Simulation summary

CuI(110), reaction Cu(py)* + I* → Cu vacancy + CuI(py)(g) (py = pyridine) at a top Cu atom (originally bonded to 3 I), 1.52 nm² surface cell
functional: ωB97M-V//r2SCAN+rVV10
remark: not checked against measurements; includes a rearrangement of the surface; the vacancy's form may be peculiar to r2SCAN+rVV10
desorption energy of the etch product: 3.08 eV

InGaZnO4 in the amorphous phase, O atom (bonded to 2 In and 1 Ga; 2.60 Å from the defect) at an O vacancy holding two H (charge 0; as two H on metals; the missing O was bonded to 2 In and 1 Ga; nearest metals In at 2.0 Å, Ga at 2.0 Å, In at 2.9 Å, Ga at 3.6 Å and Ga at 3.9 Å)
functional: LAK on r2SCAN geometries
remark: such values missed their lab check; a learned potential made the glass; includes a lasting rearrangement of the glass
quadrupole coupling C_Q of ¹⁷O: 4.55 MHz

added Sn atom in a-AlN, averaged over cells with only the lowest-energy site of each counted
functional: PBEsol on r2SCAN geometries
remark: not checked against measurements; a learned potential made the glass
transition level above valence band (+2/+1): 0.91 eV
transition level above valence band (+1/0): 1.15 eV

amorphous Ga-Zn oxide (Ga:Zn = 5:1), O atom (bonded to 3 Ga; 2.42 Å from the defect) at interstitial H (charge -1; as H on metal; nearest metals Ga at 1.7 Å, Ga at 2.0 Å, Ga at 2.2 Å, Ga at 2.7 Å and Ga at 2.9 Å)
functional: HSE06 on r2SCAN geometries
remark: such values missed their lab check; a learned potential made the glass; usually not the lowest form at this charge
quadrupole coupling C_Q of ¹⁷O: 6.00 MHz

an isolated pair of neutral Cl and Os atoms, lowest electronic state found, head-on collision, by centre-of-mass energy
functional: scalar-relativistic PBE0
remark: not checked against measurements
distance of closest approach (at 300 eV): 0.829 Å
distance of closest approach (at 1000 eV): 0.595 Å
distance of closest approach (at 3000 eV): 0.4209 Å

gas-phase dissociative electron attachment e⁻ + Ru(EtCp)Et → RuEt + EtCp⁻
functional: ωB97M-V//ωB97X-D3(BJ)
remark: not checked against measurements; a species has a lower, rearranged form
thermochemical threshold energy at 0 K: 2.59 eV

a free-standing (001) film of 8 cation layers cut from monoclinic (P21/c) HfO2, bare
functional: r2SCAN+rVV10
remark: not checked against measurements
surface energy (mean of both faces): 2.04 J/m²
energy relative to the bulk monoclinic (P21/c) phase: 419.4 meV per cation
magnitude of the difference between its faces' vacuum levels: 0.01 eV

gas-phase dissociative electron attachment e⁻ + SbH2(tBu) → SbH(tBu)⁻ + H
functional: CCSD(T)//ωB97X-D3(BJ)
remark: not checked against measurements
thermochemical threshold energy at 0 K: 1.53 eV

gas-phase reaction InH2Me → InH + CH4
functional: ωB97M(2)//PBE0-D3(BJ)
remark: not checked against measurements
activation enthalpy at 298 K (one step): 243.8 kJ/mol

bare W(110), Si atom (in C5H15N2Si; bonded to 2 N and C, and to 2 W of the surface) of reacted SiMe2(NMe2)2 (split into C5H15N2Si (on W) and CH3 (on W)), coverage 0.88 per nm²
functional: r2SCAN ΔSCF on r2SCAN+rVV10 geometries
remark: not checked against measurements; other products may be lower
core-level Si 2p3/2 binding-energy shift (relative to Si bonded to 2 N and 2 C in gaseous SiMe2(NMe2)2, after adding the adsorbate-free surface's work function): -0.82 eV
initial-state part of the Si 2p3/2 shift (relative to Si bonded to 2 N and 2 C in gaseous SiMe2(NMe2)2, after adding the adsorbate-free surface's work function): 1.84 eV
final-state (screening) part of the Si 2p3/2 shift (relative to Si bonded to 2 N and 2 C in gaseous SiMe2(NMe2)2, after adding the adsorbate-free surface's work function): -2.66 eV

polar orthorhombic (Pca21) ZrO2 with Al on 6.25% of the cation sites and compensating vacancies on 1.56% of the O sites, (001) film, -3% biaxial strain, Zr30Al2O63 SQS cell, homogeneous polarization switching via Pbcm with O crossing the cation planes
functional: HSE06 on r2SCAN+rVV10 geometries
remark: not checked against measurements
switching barrier: 122.7 meV per formula unit

displacement of 3 H2O from aqueous [Ga(H2O)6]³⁺ by one C7H3NO4²⁻ ion to form [Ga(C7H3NO4)(H2O)3]⁺, ligand, in any protonation state: dipicolinate
functional: r2SCAN-D4/SMD//B3LYP-D4 with no outer waters
remark: the same calculation in ωB97M-V/SMD missed its lab check; the method's mean absolute error on like measurements is 8.8 log units
log10 of the binding constant at 25 °C: 30.1

amorphous indium gallium zinc oxide with an atomic ratio of In:Ga:Zn = 5:1:3, In atom (bonded to 5 O and 1 H; to 5 O without the defect; 2.29 Å from the defect) at an O vacancy holding one H (charge +1; as H on metal; the missing O was bonded to 3 In and 1 Ga; nearest metals Ga at 1.8 Å, In at 2.2 Å, In at 2.3 Å, In at 2.3 Å and In at 3.4 Å)
functional: r²SCAN
remark: such values missed their lab check, which had only other elements; a learned potential made the glass
quadrupole coupling C_Q of ¹¹⁵In: -294 MHz
field-gradient asymmetry η: 0.22

pair of neutral Kr and Rh atoms in vacuum, zero of energy at infinitely separated atoms, lowest electronic state obtained
functional: scalar-relativistic LDA
remark: not checked against measurements
interaction energy (0.3 Å apart): 9853.8 eV
interaction energy (0.35 Å apart): 6623.5 eV
interaction energy (0.4 Å apart): 4688.9 eV
interaction energy (0.45 Å apart): 3331.7 eV
interaction energy (0.5 Å apart): 2375.4 eV
interaction energy (0.6 Å apart): 1307.4 eV

α-GaN, antisite N on the Ga sublattice (NGa), charge +1, spin 1/2, about C3v symmetry, nucleus: Ga with 4 N at 1.91 to 2.04 Å, 2.91 Å from the atom with the most spin, mean of 3 alike
functional: r2SCAN on HSE06 geometries
remark: the isotropic part lacks core polarization; in a test radical the isotropic part was over 25% off the all-electron value
isotropic ⁶⁹Ga hyperfine coupling a: 75.4 MHz
axial ⁶⁹Ga hyperfine coupling b (A∥ = a + 2b): 8.67 MHz

trigonal LiNbO3, N substitutional on O (NO)
functional: r2SCAN with HSE06 band edges
remark: a further charge may be stable; this method missed its lab check
highest stable charge: 5 e
lowest stable charge: -1 e